## Hf2TiZrO8 in Amm2
GGA-PBEsol results
mean distance from Ti to its 8 nearest neighbours: 2.150 Å